Formula; Space group; expt.; Functional; Calculated E_g [eV]
dicobalt trioxide (Co₂O₃); R3̄, no. 148; Co2O3 (phase not stated): band gap 1.8 eV (approximate value); HSE06; 3.08
rubidium iron sulfide (RbFe₂S₃); Cmcm, no. 63; -; HSE06; 2.43
C₁₇H₁₁CoN₃O₄; Pc, no. 7; -; HSE06; 3.30
manganese iridium chloride (MnIrCl₆); C2, no. 5; -; HSE06; 0.16
RbLi6BiO6; R-3m; -; HSE06; 3.24
Rb₂RhI₂Br₄; Fmmm, no. 69; -; HSE06; 0.00
rubidium strontium plutonium oxide (RbSr₂PuO₅); Immm, no. 71; -; HSE06; 2.86
thallium silver beryllium fluoride (TlAgBeF₄); P2₁/m, no. 11; -; r2SCAN; 3.22
nickel(II) selenate (NiSeO₄); C2/c, no. 15; -; HSE06; 4.10
sodium aluminum arsenide (Na₃AlAs₂); Ibam, no. 72; -; HSE06; 1.64
NaPbCuF6; P312; -; r2SCAN; 1.15
BaAu(SeO₃)₂; C2/c, no. 15; -; HSE06; 2.32
CeAc2UN4; P2/m; -; HSE06; 0.00
barium chromium oxide (Ba₂CrO₅); I4mm, no. 107; -; HSE06; 2.54
strontium palladium tin phosphide (SrPd₂SnP); P4/nmm, no. 129; -; r2SCAN; 0.00
MgAlCm₃S₇; P6₃, no. 173; -; r2SCAN; 2.64
In3GaSb4; P-43m; -; GW (G₀W₀@HSE06); 0.39
CaZnSbF; P4/nmm, no. 129; -; HSE06; 0.91
intermetallic Ti₃Fe₈Ga; R3m, no. 160; -; r2SCAN; 0.00
MnSeO4; Pnma; -; HSE06; 3.67
BaSc(AsO₄)₂; C2/m, no. 12; -; HSE06; 0.00
palladium platinum selenide (PdPt₂Se₆); P3̄1m, no. 162; -; r²SCAN+rVV10; 0.00
Sr3In2Sn3; Cmcm; -; HSE06; 0.00
sodium lanthanum uranium selenide (Na₃LaU₂Se₆); C2/m, no. 12; -; HSE06; 0.84